When BaCaO2 (space group P63/mmc) is calculated with DFT (LDA), the theoretical min. direct gap is 2.948 eV.
We ran rev-vdW-DF2+SOC on TaNi2Si2 (space group I4/mmm) and found that its electronic density of states near the Fermi level (within about 0.2 eV) is 0.481 states/eV per atom.